Task: estimate the AM05 result for NbSiC2 (No. 186) (remark: doubtful: it includes the strain energy of another functional's geometry).
Answer: formation energy 0.16 eV per atom

Task: estimate the DFT (PBEsol) result for PdCuIn (No. 156) (remark: doubtful: it includes the strain energy of another functional's geometry).
Answer: formation energy -0.28 eV per atom

Q: What does PET-MAD-S 1.6 (machine-learned potential) give for ordered Sc0.75Ga0.25N (No. 166)?
A: The formation energy is -1.71 eV per atom.

Task: estimate the optB88-vdW result for In2GaAs2Sb (No. 164) (remark: doubtful: it includes the strain energy of another functional's geometry).
Answer: formation energy 0.00 eV per atom

Q: What does SevenNet-0 (machine-learned potential) give for PtCuAl2 (P4/mmm)?
A: The formation energy is -0.62 eV per atom.

Q: What does SevenNet-0 (machine-learned potential) give for Al3Cu5 (No. 10)?
A: The formation energy is -0.22 eV per atom.

Task: estimate the PBE+U result for Gd2Ga3Ge4 (No. 64).
Answer: formation energy -0.37 eV per atom

Task: estimate the DFT (PBE) result for Fe4Co3Pd (No. 123).
Answer: formation energy 0.01 eV per atom